First-principles data

Within DD-RSH-CAM, Au on In's site in wurtzite InN (P63mc) (remark: this method missed its lab check) is found to have a maximum stable charge state of 2 e and a lowest value of q among the stable charge states of 0.00 e.
A Hf atom (bonded to 4 O at 1.97 to 2.08 Å, 1 Pt at 2.67 Å and 1 N at 2.74 Å; bonded to the added N; 2.5 Å into the monoclinic HfO2(010) from the electrode's outer plane) at interstitial N (1.2 Å outside the electrode's outer plane) in a stack of m-HfO2(010) between Pt(111) electrodes was studied in PBEsol ΔSCF on r2SCAN geometries (remark: atoms' shifts narrowly missed their lab check; one small model of the interface; the frozen core made Hf's shifts 21% too large in test molecules), where its Hf 4f core-level shift (CLS) referenced to the same atom in the defect-free cell equals 0.27 eV, its initial-state contribution to the Hf 4f core-level shift relative to the same atom without the defect equals 0.25 eV and its Hf 4f ΔBE, final-state part (with defect minus without, same atom) equals 0.02 eV.
Within optB86b-vdW on r2SCAN geometries, vacancy-assisted Ir migration in MoP (molybdenum phosphide) (P-6m2) (replacing phosphorus, with a phosphorus-site vacancy as its partner) (remark: not checked against measurements; the host rearranges differently round the pair and the lone vacancy) is found to have a solute–vacancy binding energy (positive = attractive) of 0.49 eV.
Within GGA-PBEsol, the open [1-100] step on the (0001) surface of Ti (titanium) (P63/mmc) (stepped (11-27) face without reconstruction, monolayer steps, 5.1 Å terrace width, two alternating step edges averaged) (remark: such dipoles came out smaller than the few measured ones) is found to have an electric dipole moment of one repeat length of step (positive for work function change ΔΦ < 0) of 0.672 D.